Calculated properties

formula	symmetry	system	method	remark	result
4H-silicon carbide	-	substitutional iron impurity at the carbon site (Fe_C), 4H, C k site, charge state +2, 2 unpaired electrons, off-site Fe, free-carrier scattering neglected, defect concentration 1×10²⁰ cm⁻³, directionally averaged	r2SCAN + T-matrix and Boltzmann transport	this method missed its lab check on dopants that give free carriers; leaves out scattering by the defect's spin or reorientation; may not be converged in the phonon mesh	lattice thermal conductivity at 300 K (with only the defect's mass change) 237 W/(m K)
zinc-blende gallium phosphide	F-43m, #216	substitutional antimony impurity at the phosphorus site (Sb_P), neutral defects at 1e20 cm⁻³	HSE06 (partly with r2SCAN force constants) + T-matrix and Boltzmann transport	the same calculation in r2SCAN missed its lab check	lattice thermal conductivity at 300 K (free paths limited by boundaries to 20 nm) 6.78 W/(m K); lattice thermal conductivity at 300 K (free paths limited by boundaries to 100 nm) 14.5 W/(m K); lattice thermal conductivity at 300 K (free paths limited by boundaries to 1000 nm) 26.6 W/(m K)
diamond (carbon)	-	substitutional sodium (Na_C), defect conc. 1E20/cm3, q = +1, 2 unpaired e⁻, excl. free-carrier scattering	HSE06 (partly with r2SCAN force constants) + T-matrix and Boltzmann transport	the same calculation in r2SCAN missed its lab check on dopants that give free carriers; leaves out scattering by the defect's spin or reorientation; rough, as its spin state depends on the k-points	lattice thermal conductivity at 300 K (with only the defect's mass change) 1460 W/(m K); lattice thermal conductivity at 300 K (with only the defect's force-constant change) 638 W/(m K)
wurtzite AlN	P63mc	P on N's site, neutral, averaged over directions	r2SCAN + T-matrix and Boltzmann transport	this method missed its lab check	lattice thermal conductivity at 300 K (1e17 defects/cm³) 344 W/(m K); lattice thermal conductivity at 300 K (1e18 defects/cm³) 339 W/(m K); lattice thermal conductivity at 300 K (1e19 defects/cm³) 300 W/(m K); lattice thermal conductivity at 300 K (1e20 defects/cm³) 188 W/(m K); lattice thermal conductivity at 300 K (1e21 defects/cm³) 79.8 W/(m K)
magnesium oxide (MgO)	Fm-3m, #225	substitutional cadmium impurity at the magnesium site (Cd_Mg), neutral defects at 1e20 cm⁻³	PBEsol (partly with r2SCAN force constants) + T-matrix and Boltzmann transport	the same calculation in r2SCAN missed its lab check	lattice thermal conductivity at 300 K (free paths limited by boundaries to 20 nm) 17.3 W/(m K); lattice thermal conductivity at 300 K (free paths limited by boundaries to 100 nm) 26.5 W/(m K); lattice thermal conductivity at 300 K (free paths limited by boundaries to 1000 nm) 34.0 W/(m K)
c-boron nitride	-	substitutional chlorine impurity at the nitrogen site (Cl_N), q = +1, 1 unpaired spin, defect density 1e20 cm⁻³, without phonon-carrier scattering	PBEsol (partly with r2SCAN force constants) + T-matrix and Boltzmann transport	the same calculation in r2SCAN missed its lab check on dopants that give free carriers; the defect's scattering is probably a little low; leaves out scattering by the defect's spin or reorientation; rough, as a distortion around the defect is nearly unstable; rough, as it relaxed to another structure than r2SCAN's; that move may be an artifact of one k-point	lattice thermal conductivity at 300 K (with only the defect's force-constant change) 416 W/(m K)
β-Si3N4	P63/m	As on N's site, 6h N site, charge +2, As relaxed off the site, like an interstitial beside a vacancy, no free-carrier scattering, 1e20 defects/cm³, averaged over directions	PBEsol (partly with r2SCAN force constants) + T-matrix and Boltzmann transport	the same calculation in r2SCAN missed its lab check on dopants that give free carriers; the defect's scattering is probably a little low; this method makes the pure crystal's conductivity far too high	lattice thermal conductivity at 300 K (with only the defect's force-constant change) 53.1 W/(m K)
silicon-I	-	substitutional iridium (Ir_Si), 1×10²⁰ cm⁻³ of defects in the +1 charge state, neglecting phonon-carrier scattering	HSE06 (partly with r2SCAN force constants) + T-matrix and Boltzmann transport	the same calculation in r2SCAN missed its lab check on dopants that give free carriers; from a small supercell, whose images affect the defect strongly	lattice thermal conductivity at 300 K (free paths limited by boundaries to 20 nm) 13.4 W/(m K); lattice thermal conductivity at 300 K (free paths limited by boundaries to 100 nm) 25.1 W/(m K); lattice thermal conductivity at 300 K (free paths limited by boundaries to 1000 nm) 35.6 W/(m K)
indium gallium zinc oxide (ZnInGaO4)	R3m, #160	substitutional vanadium impurity at the zinc site, ordered approximant, 1e20 defects/cc, each with charge +3, excl. free-carrier scattering, directional avg.	PBEsol (partly with r2SCAN force constants) + T-matrix and Boltzmann transport	the same calculation in r2SCAN missed its lab check on dopants that give free carriers; the defect's scattering is probably a little low; the real, disordered material conducts heat much less well	lattice thermal conductivity at 300 K (free paths limited by boundaries to 20 nm) 4.27 W/(m K); lattice thermal conductivity at 300 K (free paths limited by boundaries to 100 nm) 6.80 W/(m K); lattice thermal conductivity at 300 K (free paths limited by boundaries to 1000 nm) 11.3 W/(m K)
corundum (alumina)	-	substitutional fluorine impurity at the oxygen site (F_O), +1 charge state, excluding phonon scattering by free carriers, isotropic average	PBEsol (partly with r2SCAN force constants) + T-matrix and Boltzmann transport	the same calculation in r2SCAN missed its lab check on dopants that give free carriers; the defect's scattering is probably a little low	lattice thermal conductivity at 300 K (1e17 defects/cm³) 36.5 W/(m K); lattice thermal conductivity at 300 K (1e18 defects/cm³) 36.4 W/(m K); lattice thermal conductivity at 300 K (1e19 defects/cm³) 36.2 W/(m K); lattice thermal conductivity at 300 K (1e20 defects/cm³) 34.2 W/(m K); lattice thermal conductivity at 300 K (1e21 defects/cm³) 25.3 W/(m K)
β-Ga2O3	C2/m	vacancy on O's site, threefold (two tetrahedral Ga neighbors) O site, charge +2, no free-carrier scattering, 1e20 defects/cm³, averaged over directions	HSE06 (partly with r2SCAN force constants) + T-matrix and Boltzmann transport	the same calculation in r2SCAN missed its lab check on dopants that give free carriers; the defect's scattering is probably a little low; a lower structure may have been missed; this charge state may not be the stable one	lattice thermal conductivity at 300 K (free paths limited by boundaries to 20 nm) 4.61 W/(m K); lattice thermal conductivity at 300 K (free paths limited by boundaries to 100 nm) 6.81 W/(m K); lattice thermal conductivity at 300 K (free paths limited by boundaries to 1000 nm) 9.93 W/(m K)
wurtzite gallium nitride	-	substitutional arsenic impurity at the nitrogen site (As_N), q = +1, S = 1/2, no electron-phonon scattering, orientational average	PBEsol (partly with r2SCAN force constants) + T-matrix and Boltzmann transport	the same calculation in r2SCAN missed its lab check on dopants that give free carriers; the defect's scattering is probably a little low; leaves out scattering by the defect's spin or reorientation; rough, as it's largely extrapolated to long waves; rough, as its electronic state depends on the k-points; sensitive to a small gap between the defect's levels	lattice thermal conductivity at 300 K (1e21 defects/cm³) 28.7 W/(m K)
m-hafnium oxide	-	substitutional boron impurity at the hafnium site (B_Hf), q = -1, B relaxed into a vacancy–B_i-like complex, phonon–electron scattering omitted, n_def = 1 × 10^20 cm^-3, directional avg.	PBEsol (partly with r2SCAN force constants) + T-matrix and Boltzmann transport	the same calculation in r2SCAN missed its lab check on dopants that give free carriers; the defect's scattering is probably a little low; the host's anharmonic force constants fit less well than usual	lattice thermal conductivity at 300 K (with only the defect's force-constant change) 9.28 W/(m K)
germanium-I	-	zinc at an interstitial site (Zn_i), neutral defects at 1e20 cm⁻³	PBEsol (partly with r2SCAN force constants) + T-matrix and Boltzmann transport	the same calculation in r2SCAN missed its lab check; from a small supercell, whose images affect the defect strongly; the host's gap nearly or wholly closes in this functional; sensitive to a small gap between the defect's levels	lattice thermal conductivity at 300 K (with only the defect's force-constant change, as if it had no mass) 35.6 W/(m K)